ScPdGe (P-62m) (r2SCAN structure) was studied in HSE06 hybrid DFT, where its average carrier speed at the Fermi level equals 5.16 ×10⁵ m/s. Within r2SCAN with spin–orbit coupling, Ta3Al2C (P4132) (r2SCAN structure) is found to have an average carrier speed at the Fermi level of 2.95 ×10⁵ m/s. Within HSE06 hybrid DFT, Li9Al4 (C2/m) (r2SCAN structure, axes b < c < a) is found to have an average carrier speed at the Fermi level of 8.10 ×10⁵ m/s. Within HSE06 hybrid DFT, KAu4Sn6 (Fddd) (r2SCAN structure, axes a < b < c) is found to have an average carrier speed at the Fermi level of 7.75 ×10⁵ m/s. Within HSE06 hybrid DFT, Zr5Pb3Sn (P63/mcm) (r2SCAN structure) is found to have an average carrier speed at the Fermi level of 4.58 ×10⁵ m/s. ZrCuGe (Pnma) (r2SCAN structure, axes b < a < c) was studied in LAK, where its average carrier speed at the Fermi level equals 4.12 ×10⁵ m/s. Bi7Cu4S12 (C2/m) (r2SCAN structure, axes b < c < a) was studied in r2SCAN meta-GGA, where its average carrier speed at the Fermi level equals 5.04 ×10⁵ m/s. Within HSE06 hybrid DFT, AuPb3 (I-42m) (r2SCAN structure) is found to have an average carrier speed at the Fermi level of 6.97 ×10⁵ m/s. Within r2SCAN meta-GGA, BaPd2Bi2 (P21/m) (r2SCAN structure, axes b < a < c) (remark: without dispersion, so weakly bound layers or chains may lie too far apart) is found to have an average carrier speed at the Fermi level of 5.88 ×10⁵ m/s. Within r2SCAN with spin–orbit coupling, hexagonal BaTiS3 (P63/mmc) (r2SCAN structure) (remark: its Fermi surface is small, so slight doping could change this greatly; it has a gap, or nearly one, in some functional, so may be no metal) is found to have an average carrier speed at the Fermi level of 2.19 ×10⁵ m/s. YRu3B2 (P6/mmm) (r2SCAN structure) was studied in r2SCAN with spin–orbit coupling, where its average carrier speed at the Fermi level equals 4.38 ×10⁵ m/s. CaGaN (P4/nmm) (r2SCAN structure) was studied in r2SCAN meta-GGA, where its average carrier speed at the Fermi level equals 9.21 ×10⁵ m/s. Within DFT (PBEsol), Pb2Bi2Te5 (P-3m1) (r2SCAN structure) (remark: without dispersion, so weakly bound layers or chains may lie too far apart; its Fermi surface is small, so slight doping could change this greatly; it has a gap, or nearly one, in some functional, so may be no metal) is found to have an average carrier speed at the Fermi level of 4.70 ×10⁵ m/s. Hf2Al (I4/mcm) (r2SCAN structure) was studied in LAK, where its average carrier speed at the Fermi level equals 4.15 ×10⁵ m/s. Within DFT (PBEsol), YNi12B6 (R-3m) (r2SCAN structure) is found to have an average carrier speed at the Fermi level of 3.02 ×10⁵ m/s. Within DFT (PBEsol), NaTl-type LiCd (Fd-3m) (r2SCAN structure) is found to have an average carrier speed at the Fermi level of 10.8 ×10⁵ m/s. Heusler LuNi2Sn (Fm-3m) (r2SCAN structure) was studied in r2SCAN with spin–orbit coupling, where its average carrier speed at the Fermi level equals 4.20 ×10⁵ m/s. Within DFT (PBEsol), CaRu2As2 (I4/mmm) (r2SCAN structure) is found to have an average carrier speed at the Fermi level of 5.82 ×10⁵ m/s. Within HSE06 hybrid DFT, SnNbS2 (P63/mmc) (r2SCAN structure) is found to have an average carrier speed at the Fermi level of 10.3 ×10⁵ m/s. Rh6Sn5B2 (P-62m) (r2SCAN structure) was studied in r2SCAN meta-GGA, where its average carrier speed at the Fermi level equals 5.77 ×10⁵ m/s. Within HSE06 hybrid DFT, L12 ScRh3 (r2SCAN structure) is found to have an average carrier speed at the Fermi level of 6.71 ×10⁵ m/s. Within r2SCAN meta-GGA, TaH2 (Fm-3m) (r2SCAN structure) is found to have an average carrier speed at the Fermi level of 6.33 ×10⁵ m/s. Within r2SCAN with spin–orbit coupling, Hf2PdH2 (I4/mmm) (r2SCAN structure) is found to have an average carrier speed at the Fermi level of 4.25 ×10⁵ m/s. Within r2SCAN with spin–orbit coupling, Heusler Cu2TiIn (Fm-3m) (r2SCAN structure) is found to have an average carrier speed at the Fermi level of 5.05 ×10⁵ m/s.